formula; symmetry; system; functional; result; measured
WFeB; Pnma; double counting: fixed, kelvin: 600; r2SCAN+DMFT at 600 K with a fixed double counting; proportion of states on the magnetic ions at the poorer edge of the DMFT band gap, defined as 0 if the gap is absent or set by a broad band 0.00 %; -
Ga2GeO5; Pnnm; -; r2SCAN meta-GGA; "density ρ 4.93 g/cm^3; energy relative to the most stable decomposition products 14 meV per atom; E_coh per atom 4.94 eV atom⁻¹"; density = 4.98 g/cm³